Simulation summary

La2Ru7B8 in P42/m by r²SCAN -> average volume per atom 12.4 Å³ per atom
Zr2AlSi in P21/m by r²SCAN -> Zr 4d partial density of states at the Fermi level per eV per Zr atom 0.77, Al 3p partial density of states at the Fermi level per eV per Al atom 0.12, Si 3p partial density of states at the Fermi level per eV per Si atom 0.061
A15 Nb₃Os by r²SCAN -> Nb 4d partial density of states at the Fermi level per eV per Nb atom 0.62, Os 5d partial density of states at the Fermi level per eV per Os atom 0.38
Ba₁₂Au₆N in R-3 by r²SCAN -> Ba 5d partial density of states at the Fermi level per eV per Ba atom 0.77, Au 5d partial density of states at the Fermi level per eV per Au atom 0.026, N 2p partial density of states at the Fermi level per eV per N atom 0.093
Sr₂ScSnO₆ in Fm-3m by r²SCAN -> computed band gap in the semiconducting spin channel 5.38 eV
MgIr₂Ge in Fm-3m by r²SCAN -> average Bader volume per Mg atom 4.5 Å³, average Bader volume per Ir atom 20.0 Å³, average Bader volume per Ge atom 11.9 Å³
Rb3Mn2Cl7 in I4/mmm by r2SCAN+U+rVV10 -> magnetic moment 0.00 Bohr magnetons per atom
NaCaTmBr6 in P-31c by r2SCAN+rVV10 -> heat of formation -2.11 eV/atom
Ni₄AuIn in F-43m by r²SCAN -> EFG tensor eigenvalue V_zz for Ni -1.23 ×10²¹ V/m², asymmetry parameter of the electric field gradient at Ni 0.00, size of the Ni NMR quadrupolar coupling C_Q 4.82 MHz, highest zero-field quadrupole resonance frequency of the Ni nuclei 2.41 MHz, EFG tensor eigenvalue V_zz for Au 0.00 ×10²¹ V/m², EFG tensor eigenvalue V_zz for In 0.00 ×10²¹ V/m²
SnH5C2PO3 in Cc by r2SCAN+rVV10 -> effective electron mass at 22° to the [10−1] direction 0.83 m₀, effective electron mass at 3° to the [101] direction 1.0 m₀, electron effective mass along b 45 m₀
Na2LiAgI4 in Pmn21 by r2SCAN+rVV10 -> occupation n_4d per Ag atom 10, centroid of the occupied Ag 4d PDOS (E_VBM = 0) -2.11 eV, occupation n_5p per I atom 5.7, centroid of the occupied I 5p PDOS (E_VBM = 0) -1.29 eV
GdFe4B in P6/mmm by r²SCAN -> ratio of absorption cross-section to particle volume for a small sphere suspended in water at wavelengths of 400 to 700 nm 14 μm²/μm³, ratio of absorption cross-section to particle volume for a small sphere suspended in water at wavelengths of 700 to 1350 nm 4.7 μm²/μm³
Cu₂TaS₄ in P-42m by r2SCAN+rVV10 -> plasma frequency 1.54 eV, RMS Fermi velocity 2.19 ×10⁵ m/s, ρ_0 × λ 48.6 ×10⁻¹⁶ Ω m², lowest Drude plasma frequency 1.43 eV, maximum plasma energy ħω_p 1.59 eV, ρλ product along the best axis 47.7 ×10⁻¹⁶ Ω m²
Sc₂RhGa in Fm-3m by r²SCAN -> heat of formation -0.82 eV/atom
Cu₃(SeO₃)₂Br₂ in C2/m by r2SCAN+rVV10 -> electron effective mass along b 0.66 m₀, electron eff. mass (15° off the (100) normal) 5.0 m₀, effective electron mass at 15° to the c direction 7.0 m₀
NiPt9Cu2 in P4/mmm by r²SCAN -> heat of formation -0.12 eV/atom